First-principles data

compound & space group & system & functional & result \\
\hline
BiGaTa$_2$Se$_8$ & P2, no. 3 & ultrathin sheet, 1 monolayer & DFT-PBE & computed smallest direct gap 0.513 eV \\
ordered Hf$_{0.75}$Zr$_{0.25}$N & Pmmm, no. 47 & - & MACE-MPA-0 (machine-learned potential) & shear modulus (Hill average) 127.7 GPa; Young's modulus (Hill average) 331.1 GPa; Poisson's ratio (Hill average) 0.297 \\
ZrGe$_2$ & Cmcm, no. 63 & (001) surface, 9.4 Å slab & DFT-PBEsol & mean distance to the nearest neighbour 2.631 Å; distance between the film's outermost nuclei 7.763 Å; shortest distance between two atoms 2.506 Å \\
InGaAl2SiO8 & Cm & - & DFT-PBE & density 4.688 g/cm³; mean distance to the nearest neighbour 1.854 Å; lattice constant a 12.39 Å; lattice constant b 2.961 Å; lattice constant c 9.518 Å; β of the conventional cell 126.8 ° \\